compound; symmetry; system; method; remark; result
Fe2Co4GaSi; R-3m; (01-18) surface; r2SCAN meta-GGA; -; vacuum work function 4.73 eV
Cs3Bi7Se12; Cm; -; perturbation theory (r2SCAN); -; ion-clamped dielectric constant passed to AMSET 10.0
Cr5B6; Cmmm, No. 65; -; r2SCAN meta-GGA; -; net magnetic moment μ 0.00 μB per atom
YNi2B2C; I4/mmm; -; r2SCAN meta-GGA; -; volume 10.7 Å³/atom
SrAg3F6; Cmmm, No. 65; -; r2SCAN meta-GGA; -; "D_calc 5.18 g/cm3; ΔE vs. competing phases 57 meV/atom; cohesive energy per atom 3.65 eV atom⁻¹"
La2MgNiO6; R-3; -; r2SCAN+U; -; "κL along a at 300 K (BTE, r2SCAN+U) 2.73 W/(m K); lattice contribution to the thermal conductivity along b at 300 K (Peierls–Boltzmann equation, r2SCAN with a Hubbard U correction) 2.73 W/(m K); κph ∥ c (300 K, BTE, r2SCAN with Hubbard U) 3.43 W/(m K); largest principal value of the r2SCAN+U BTE lattice thermal conductivity tensor at 300 K 3.43 W/(m K); thermal-conductivity-weighted median phonon mean free path Λ50 at 300 K (Boltzmann transport, r2SCAN with Hubbard U) 3.7 nm; directionally averaged isotopically pure lattice thermal conductivity κ_lat at 300 K from the Boltzmann transport equation with r²SCAN+U 3.00 W/(m K)"
Sr2Ag5Cd5; Cmmm; -; r2SCAN meta-GGA; -; r2SCAN resistivity of a square wire of width 8 nm at 300 K 20.0 μΩ·cm
zircon-type ZrSiO4; -; -; G0W0 with the Bethe-Salpeter equation (from r2SCAN); -; "lowest zero-momentum exciton energy EX (G0W0/BSE) 6.56 eV; calculated binding energy of the exciton associated with the optical gap 1.07 eV"
vanadium(II) oxide; Pmmn, No. 59; -; r2SCAN+U; without LO-TO splitting; highest-frequency Γ mode without LO–TO splitting 472 cm-1
La3Pt8Ga3; C2/m, No. 12; -; r2SCAN meta-GGA; -; bulk modulus K 129 GPa
Zn3BeTe4; I-42m; temperature: 300, grain: 50; r2SCAN meta-GGA; -; "c-axis κ_lat at 300 K from first-principles Boltzmann transport (r²SCAN) 13.59 W/(m K); proportion of κ_lat remaining with grain-boundary scattering in 50 nm grains at 300 K (r²SCAN meta-GGA) 27.3 %"
Sc4Sn2C; I4/mmm, No. 139; -; r2SCAN meta-GGA; -; "D_calc 4.81 g/cm3; ΔE vs. competing phases -15 meV/atom; cohesive energy per atom 5.16 eV atom⁻¹; DOS at EF 0.07 per eV per atom"
In4Se3S; Cm; -; r2SCAN+rVV10; -; volume 28.7 Å³/atom
C49 hafnium disilicide; Cmcm, No. 63; -; the Boltzmann equation for a metal (r2SCAN, scaled by Ziman's formula, with PBEsol's spin-orbit correction); -; ρph(77 K) from Ziman's formula (r2SCAN, with any SOC correction) 1.94 μΩ·cm
CaPd4Te2; P42/mnm, No. 136; compare: mixture; RPBE against the same mixture relaxed again; -; RPBE formation energy with respect to the mixture of competing phases 20 meV/atom
Hf3SiO8; P-43m; -; Boltzmann equation in r2SCAN; -; "relative coherence contribution to the lattice thermal conductivity at 300 K (BTE, r2SCAN) 6.22 %; κph anisotropy ratio (max/min, 300 K, r2SCAN-BTE) 1.00; κ_lat along the lowest-conductivity axis (T = 300 K, BTE, r²SCAN) 6.52 W/(m K); mean phonon Γ/ω at 300 K (r2SCAN BTE) 1.93 %; directionally averaged lattice thermal conductivity κL at 300 K from the r2SCAN phonon BTE 6.52 W/(m K); r²SCAN κl,avg at T = 300 K and grain size d = 20 nm 3.29 W/(m K)"